When FeMnWZn [F-43m] (on the lattice of WMnFeAl) is calculated with PBEsol, the mean nearest-neighbour (NN) spacing is 2.512 Å and the mean Zn-site bond distance (CN = 8) is 2.512 Å.
We ran r²SCAN on BaC6Ta4 [P4/mmm] (on the lattice of BaTa4O6) and found that its mean nearest-neighbour (NN) spacing is 2.096 Å and its average first-shell bond length around the C site is 2.066 Å.
When AuNbPd2 [R-3m] (on the lattice of VPd2Au) is calculated with r²SCAN, the mean nearest-neighbour (NN) spacing is 2.742 Å and the mean Nb-site bond distance (CN = 12) is 2.755 Å.
When monoclinic fergusonite LuNbO4 (on the lattice of DyNbO4) is calculated with PBEsol, the mean nearest-neighbour (NN) spacing is 1.955 Å and the mean Lu-site bond distance (CN = 8) is 2.338 Å.
When As2CeK3S8 [P2_1/c] (on the lattice of K3CeP2S8) is calculated with PBEsol, the mean nearest-neighbour (NN) spacing is 2.437 Å and the mean As-site bond distance (CN = 4) is 2.183 Å.
When Hf2InSc4Tl [P4/mmm] (+1.5% biaxial strain in the (001) plane, other dimensions held) is calculated with r²SCAN, the mean nearest-neighbour (NN) spacing is 3.155 Å, the min. Hf–1NN distance is 3.184 Å and the longest Hf bond length in the first coordination shell is 3.357 Å.
When FrLiHgS2 [I-4m2] (on the lattice of FrLiHgSe2) is calculated with HSE06, the mean nearest-neighbour (NN) spacing is 2.879 Å and the mean S-site bond distance (CN = 4) is 2.614 Å.
We ran r²SCAN on RuCoAg2Al6 [P3m1] (-3.6% biaxial strain in the (10-10) plane, other dimensions held) and found that its mean nearest-neighbour (NN) spacing is 2.420 Å, its min. Al–1NN distance is 2.367 Å and its longest Al bond length in the first coordination shell is 2.794 Å.
When GeRu3 [Fm-3m] (on the lattice of Co3Ge) is calculated with r²SCAN, the mean nearest-neighbour (NN) spacing is 2.447 Å and the mean Ru-site bond distance (CN = 8) is 2.447 Å.
We ran PBEsol on KSe2Sm [R-3m] (on the lattice of KSmTe2) and found that its mean nearest-neighbour (NN) spacing is 3.183 Å and its mean Se-site bond distance (CN = 6) is 3.335 Å.
When Cu3Nb2Ru [P6_3/mmc] (on the lattice of Nb2RuAl3) is calculated with PBEsol, the mean nearest-neighbour (NN) spacing is 2.599 Å and the mean Cu-site bond distance (CN = 12) is 2.751 Å.
We ran r²SCAN on Ti5Ni3 [P4/mmm] (+2.4% biaxial strain in the (001) plane, other dimensions held) and found that its mean nearest-neighbour (NN) spacing is 2.637 Å, its min. Ti–1NN distance is 2.580 Å and its longest Ti bond length in the first coordination shell is 3.383 Å.
We ran r²SCAN on OY2 [P-3m1] (on the lattice of Sc2O) and found that its mean nearest-neighbour (NN) spacing is 2.277 Å and its mean Y-site bond distance (CN = 3) is 2.277 Å.
When Cu3NiRu [Imm2] (+1.12% shear strain between [010] and [100]) is calculated with r²SCAN, the mean nearest-neighbour (NN) spacing is 2.502 Å, the min. Cu–1NN distance is 2.479 Å and the longest Cu bond length in the first coordination shell is 2.645 Å.
When Na4O5U [I4/m] (+2.25% uniaxial strain along [001], other dimensions held) is calculated with r²SCAN, the mean nearest-neighbour (NN) spacing is 2.184 Å, the min. O–1NN distance is 2.018 Å and the longest O bond length in the first coordination shell is 2.375 Å.
We ran r²SCAN on AsBa4S3 [Pm-3m] (+3.6% biaxial strain in the (111) plane, other dimensions held) and found that its mean nearest-neighbour (NN) spacing is 3.321 Å, its min. Ba–1NN distance is 3.321 Å and its longest Ba bond length in the first coordination shell is 3.321 Å.
We ran PBEsol on CuIn2MnPt2Ti2 [P-4m2] (on the lattice of Ti2MnPt2CuAl2) and found that its mean nearest-neighbour (NN) spacing is 2.595 Å and its mean In-site bond distance (CN = 8) is 2.615 Å.
We ran r²SCAN on As3Ti2Y [I4/mmm] (on the lattice of YSc2As3) and found that its mean nearest-neighbour (NN) spacing is 2.665 Å and its mean Ti-site bond distance (CN = 6) is 2.783 Å.
We ran PBEsol on Cu2Se6Te [P-31m] (on the lattice of Pd2TeSe6) and found that its mean nearest-neighbour (NN) spacing is 2.575 Å and its mean Cu-site bond distance (CN = 6) is 2.542 Å.
We ran r²SCAN on Ag3Ru4 [R-3m] (+2% biaxial strain in the (0001) plane, other dimensions held) and found that its mean nearest-neighbour (NN) spacing is 2.653 Å, its min. Ru–1NN distance is 2.542 Å and its longest Ru bond length in the first coordination shell is 2.947 Å.
When Cd3Hg2SSe4 [R3m] (on the lattice of Hg2Zn3SSe4) is calculated with HSE06, the mean nearest-neighbour (NN) spacing is 2.517 Å and the mean Cd-site bond distance (CN = 4) is 2.531 Å.
When GeO4Sn [Cmmm] (+2.4% biaxial strain in the (100) plane, other dimensions held) is calculated with r²SCAN, the mean nearest-neighbour (NN) spacing is 1.947 Å, the min. Ge–1NN distance is 1.887 Å and the longest Ge bond length in the first coordination shell is 1.984 Å.
We ran r²SCAN on Ba2Bi2Sn [Ibam] (on the lattice of Ba2ZnBi2) and found that its mean nearest-neighbour (NN) spacing is 3.223 Å and its mean Sn-site bond distance (CN = 4) is 3.083 Å.
We ran r²SCAN on Sc4Se3Sn [Cmmm] (on the lattice of Sc4GeSe3) and found that its mean nearest-neighbour (NN) spacing is 2.722 Å and its mean Sn-site bond distance (CN = 6) is 2.785 Å.
We ran r²SCAN on FeMgSc2 [P4/mmm] (+2% biaxial strain in the (001) plane, other dimensions held) and found that its mean nearest-neighbour (NN) spacing is 2.837 Å, its min. Sc–1NN distance is 2.711 Å and its longest Sc bond length in the first coordination shell is 3.308 Å.
We ran r²SCAN on SeTe5Y4 [C2/m] (+2.4% biaxial strain in the (010) plane, other dimensions held) and found that its mean nearest-neighbour (NN) spacing is 3.022 Å, its min. Se–1NN distance is 3.091 Å and its longest Se bond length in the first coordination shell is 3.190 Å.
When γ-MnS [P63mc] (spins 90° spiral) is calculated with PBEsol, the mean nearest-neighbour (NN) spacing is 2.397 Å.
We ran r²SCAN on AlNb4 [Fmmm] (+1.5% uniaxial strain along [001], other dimensions held) and found that its mean nearest-neighbour (NN) spacing is 2.797 Å, its min. Nb–1NN distance is 2.797 Å and its longest Nb bond length in the first coordination shell is 3.405 Å.
When Al3NiY [Pnma] (+1.5% uniaxial strain along [010], other dimensions held) is calculated with r²SCAN, the mean nearest-neighbour (NN) spacing is 2.529 Å, the min. Y–1NN distance is 3.030 Å and the longest Y bond length in the first coordination shell is 3.337 Å.
When As2FePdSr [F222] (+2.4% uniaxial strain along [001], other dimensions held) is calculated with PBEsol, the mean nearest-neighbour (NN) spacing is 2.625 Å, the min. Sr–1NN distance is 3.318 Å and the longest Sr bond length in the first coordination shell is 3.535 Å.
We ran PBEsol on CuFePt [Imm2] (spins up-up-down) and found that its mean nearest-neighbour (NN) spacing is 2.593 Å.
We ran PBEsol on NV3 [P-6m2] (on the lattice of Mn3N) and found that its mean nearest-neighbour (NN) spacing is 2.051 Å and its average first-shell bond length around the V site is 2.303 Å.